DFT results

[DFT (r2SCAN)] Ta3WCr2C6 (P3): DOS within ~0.4 eV of EF = 0.381 states/eV per atom
[revPBE] NbMoN2 (Cm), -1% biaxial strain in the (001) plane: DOS within ~0.4 eV of EF = 0.375 states/eV per atom
[DFT (PBEsol)] Mg3Si2GeP6 (P31m): DOS within ~0.4 eV of EF = 0.262 states/eV per atom
[DFT (r2SCAN)] VNbMo2O10 (P4mm), +3.6% shear strain between [001] and [100]: DOS within ~0.4 eV of EF = 0.202 states/eV per atom, spin polarisation of the electronic states near the Fermi level = -27.82 %, largest atomic spin magnetic moment = 0.799 μ_B